PBEsol run on Mg₂N₄SiSn (I4̄, No. 82), -2% biaxial strain in the (001) plane finished: hole eff. mass (directional harmonic avg.) = 1.196 m_e, total energy per atom referenced to zero strain = 4.885 meV atom⁻¹, avg. in-plane stress (+ = tension) = -3.236 GPa
r²SCAN+rVV10 run on AlB₂N₃ (C2/m, No. 12) (remark: doubtful) finished: hole eff. mass (directional harmonic avg.) = 1.025 m_e
PBE run on F₆Li₂Pt (P4₂/mnm, No. 136), +1% biaxial strain in the (001) plane (remark: doubtful) finished: hole eff. mass (directional harmonic avg.) = 7.725 m_e
r2SCAN run on CdMgO₃Zn (P3m1, No. 156) finished: hole eff. mass (directional harmonic avg.) = 1.053 m_e
LDA run on Mg₂O₆SiSn (R3, No. 146), -3% uniaxial strain along [0001] (remark: doubtful) finished: hole eff. mass (directional harmonic avg.) = 2.250 m_e
rev-vdW-DF2 run on GeO (Pnma, No. 62) finished: hole eff. mass (directional harmonic avg.) = 0.517 m_e
PBE+D3(BJ) run on ZrPtS4 (P2/m) finished: hole eff. mass (directional harmonic avg.) = 0.530 m_e, G_H = 25.65 GPa, polycrystalline Young's modulus (Hill) = 63.87 GPa, polycrystalline Poisson's ratio ν (Hill average) = 0.245
r2SCAN run on HgS₃Zn₂ (P3m1, No. 156) finished: hole eff. mass (directional harmonic avg.) = 0.453 m_e
PBEsol run on Al₂Ga₅InN₈ (I4̄m2, No. 119) finished: hole eff. mass (directional harmonic avg.) = 0.437 m_e
PBEsol run on GeO₈SiSn₂ (Imm2, No. 44) finished: hole eff. mass (directional harmonic avg.) = 1.373 m_e
GFN1-xTB (tight binding) run on MoSSe (P3m1), +0.75% biaxial strain in the (0001) plane (remark: doubtful: it relaxed to a cell whose proportions differ from the given one's by over 8%) finished: hole eff. mass (directional harmonic avg.) = 1.414 m_e, total energy per atom referenced to zero strain = 1.128 meV atom⁻¹, avg. in-plane stress (+ = tension) = 1.242 GPa
r²SCAN+rVV10 run on GaNbO4 (I-4m2) finished: hole eff. mass (directional harmonic avg.) = 1.237 m_e
PBE+D3(BJ) run on I₂Sr (Fm3̄m, No. 225), +1.5% biaxial strain in the (001) plane finished: hole eff. mass (directional harmonic avg.) = 0.594 m_e, total energy per atom referenced to zero strain = 3.254 meV atom⁻¹, avg. in-plane stress (+ = tension) = 0.837 GPa
LDA run on Al₃O₆Sc (R3, No. 146), -1.5% biaxial strain in the (0001) plane (remark: doubtful) finished: hole eff. mass (directional harmonic avg.) = 2.843 m_e
r²SCAN+D3(BJ) run on 6H-SiC (P63mc) finished: hole eff. mass (directional harmonic avg.) = 0.598 m_e [measured: hole mass 1 m_e (6H, p-type, Hall measurements)]
LDA run on Al₄As₄InSb (Imm2, No. 44), +1.2% uniaxial strain along [100] finished: hole eff. mass (directional harmonic avg.) = 0.184 m_e, total energy per atom referenced to zero strain = 1.010 meV atom⁻¹, σ_uniaxial (tensile > 0) = 1.108 GPa
r2SCAN run on BGaP₂ (P6̄m2, No. 187) finished: hole eff. mass (directional harmonic avg.) = 0.670 m_e
PBE run on AsAl2BN4 (Pm), +1.5% biaxial strain in the (001) plane, other dimensions held finished: hole eff. mass (directional harmonic avg.) = 1.344 m_e, total energy per atom referenced to zero strain = 6.451 meV atom⁻¹, avg. in-plane stress (+ = tension) = 7.025 GPa
LAK run on Al₃InN₄ (Cm, No. 8) (remark: doubtful) finished: hole eff. mass (directional harmonic avg.) = 1.004 m_e
r2SCAN run on K₂Li₈NbO₁₀Sb (P1, No. 1) (remark: doubtful) finished: hole eff. mass (directional harmonic avg.) = 2.646 m_e
AM05 run on AlO₃Y (Imma, No. 74), +1.5% uniaxial strain along [001], other dimensions held finished: hole eff. mass (directional harmonic avg.) = 0.967 m_e
PBEsol+D3 run on GaIn₃S₄ (P3m1, No. 156) finished: hole eff. mass (directional harmonic avg.) = 0.254 m_e
GFN1-xTB (tight binding) run on BrClCu₂ (P3m1, No. 156), -0.8% biaxial strain in the (0001) plane finished: hole eff. mass (directional harmonic avg.) = 3.792 m_e, total energy per atom referenced to zero strain = 0.637 meV atom⁻¹, avg. in-plane stress (+ = tension) = -0.565 GPa
LDA run on Li4AgCl5 (R-3m), +1% uniaxial strain along [11-20] (remark: doubtful) finished: hole eff. mass (directional harmonic avg.) = 2.268 m_e
AM05 run on CF₅Y₃ (P6̄2m, No. 189) (remark: doubtful) finished: hole eff. mass (directional harmonic avg.) = 0.544 m_e
LAK run on ZrSi3O8 (C2) (remark: doubtful) finished: hole eff. mass (directional harmonic avg.) = 4.000 m_e
PBEsol run on CaZn2O3 (C2) (remark: doubtful) finished: hole eff. mass (directional harmonic avg.) = 2.115 m_e
r2SCAN run on ScCu3Se3 (R-3) finished: hole eff. mass (directional harmonic avg.) = 0.337 m_e
PBEsol run on cubic BSb finished: hole eff. mass (directional harmonic avg.) = 0.206 m_e
PBEsol run on Au₃Sb₄Y₃ (I4̄3d, No. 220), -1.2% biaxial strain in the (001) plane finished: hole eff. mass (directional harmonic avg.) = 0.918 m_e, total energy per atom referenced to zero strain = 3.478 meV atom⁻¹, avg. in-plane stress (+ = tension) = -1.977 GPa
PBE run on BaOSeZn (Pm, No. 6), +3% biaxial strain in the (001) plane (remark: doubtful) finished: hole eff. mass (directional harmonic avg.) = 0.719 m_e, total energy per atom referenced to zero strain = 7.232 meV atom⁻¹
PBE+D3(BJ) run on InAlN2 (P3m1), +3% uniaxial strain along [0001] finished: hole eff. mass (directional harmonic avg.) = 0.300 m_e, total energy per atom referenced to zero strain = 9.321 meV atom⁻¹, σ_uniaxial (tensile > 0) = 7.986 GPa